Cu2SiO3(100) surface (Immm, #71) / r2SCAN / ionization potential 5.26 eV